DFT results

## melt-quenched amorphous InGaZnO4 (quench rate 3 K/ps), O atom (bonded to 1 In and 2 Ga; 3.46 Å from the defect) at interstitial H (charge -1; as a hydroxyl; nearest metals Ga at 2.4 Å, In at 2.5 Å, In at 2.8 Å, In at 3.2 Å and Zn at 3.3 Å)
r2SCAN meta-GGA results
remark: not checked against measurements; a learned potential made the glass; it may ionize in a larger cell; metals trap two of the electrons, and in HSE06 such forms are almost never as stable as charge +1; includes a lasting rearrangement of the glass; without the cell's charged background, about 0.2 eV higher per unit of positive charge; with the core hole its sign may differ
O 1s binding energy shift in the initial-state approximation, relative to the O mean in the pristine film: -0.12 eV
change in the atom's initial-state O 1s binding energy on introducing the defect: 0.08 eV